| Compound | Case | Method | Remark | ⁷⁵As isotropic hyperfine coupling constant a_iso [MHz] | ⁷⁵As anisotropic hyperfine constant b (A∥ = a + 2b) [MHz] |
|---|---|---|---|---|---|
| zinc-blende gallium arsenide | hydrogen–vacancy complex (H_{i}–V_{Ga}), charge 0, spin 1, about Cs symmetry, nucleus: As with 4 Ga at 2.45 to 2.48 Å, 4.08 Å from the atom with the most spin, mean of 2 alike | PBEsol on HSE06 geometries | the ground state is unsure; not a gapped ground state in this method; the isotropic part lacks core polarization; in a test radical the isotropic part was over 25% off the all-electron value | 9.43 | 6.85 |